## tetragonal SrNiPtGe$_{2}$ (space group I-4m2)
DFT (r2SCAN) results
ratio of absorption cross-section to particle volume for a small sphere suspended in water at wavelengths of 400 to 700 nm: 20 μm²/μm³
ratio of absorption cross-section to particle volume for a small sphere suspended in water at wavelengths of 700 to 1350 nm: 10 μm²/μm³

## SrCaFeSnO6 (space group F-43m)
r2SCAN+U results
ratio of absorption cross-section to particle volume for a small sphere suspended in water at wavelengths of 400 to 700 nm: 8.2 μm²/μm³
ratio of absorption cross-section to particle volume for a small sphere suspended in water at wavelengths of 700 to 1350 nm: 20 μm²/μm³

## hexagonal Y$_{10}$Ge$_{3}$Bi$_{3}$ (space group P-62m)
DFT (r2SCAN) results
ratio of absorption cross-section to particle volume for a small sphere suspended in water at wavelengths of 400 to 700 nm: 14 μm²/μm³
ratio of absorption cross-section to particle volume for a small sphere suspended in water at wavelengths of 700 to 1350 nm: 5.7 μm²/μm³

## tetragonal La$_{2}$Pt$_{4}$Zn$_{3}$In (space group P-4m2)
DFT (r2SCAN) results
ratio of absorption cross-section to particle volume for a small sphere suspended in water at wavelengths of 400 to 700 nm: 21 μm²/μm³
ratio of absorption cross-section to particle volume for a small sphere suspended in water at wavelengths of 700 to 1350 nm: 5.0 μm²/μm³